Computed values

According to LDA, a (100) slab of ordered Zr<sub>0.5</sub>Ti<sub>0.5</sub>GeSi in C2 (6.5-Å-thick slab) has a density of states within about 0.2 eV of the Fermi level of 0.567 states/eV per atom.
At the PBE level, a (110) slab of CoFe<sub>2</sub>Ni in Pmmm (4.1-Å-thick slab) shows a density of states within about 0.2 eV of the Fermi level of 1.057 states/eV per atom, a spin polarisation near the Fermi level of -63.14 % and a largest spin moment on one atom of 2.880 μB.
According to vdW-DF-C09, a (001) slab of epsilon-FeSi-type nickel monosilicide (4.5-Å-thick slab) has a density of states within about 0.2 eV of the Fermi level of 0.389 states/eV per atom.
At the r2SCAN+rVV10 level, a (110)-oriented film of CoAl (cobalt aluminide) (roughly 10 Å in thickness, outermost Al sites occupied by Ti) shows a density of states within about 0.2 eV of the Fermi level of 0.937 states/eV per atom.